Task: estimate the Boltzmann equation in r2SCAN result for La₂(CN₂)NCl (Cmmm).
Answer: r2SCAN BTE coherent share of κ_lat at 300 K 5.23 %, r2SCAN Boltzmann-transport lattice thermal conductivity anisotropy (highest/lowest direction) at 300 K 2.46, 300 K lattice thermal conductivity (LTC) in the lowest-κ direction from r2SCAN Boltzmann transport calculations 2.43 W m⁻¹ K⁻¹, ⟨Γ/ω⟩ (phonon BTE, r2SCAN, 300 K) 2.13 % and κ_l,avg at T = 300 K (r²SCAN) 3.68 W m⁻¹ K⁻¹

Q: What does Boltzmann equation in r2SCAN+rVV10 give for zirconium trisulphide (P2₁/m)?
A: The r2SCAN BTE coherent share of κ_lat at 300 K is 1.00 %, the r2SCAN Boltzmann-transport lattice thermal conductivity anisotropy (highest/lowest direction) at 300 K is 12.84, the lattice thermal conductivity along the least conductive direction at 300 K (dispersion-corrected r2SCAN) is 1.81 W m⁻¹ K⁻¹, the mean phonon Γ/ω (r2SCAN+vdW, 300 K) is 1.1 % and the average lattice thermal conductivity at 300 K from the Boltzmann transport equation with r2SCAN is 12.22 W m⁻¹ K⁻¹.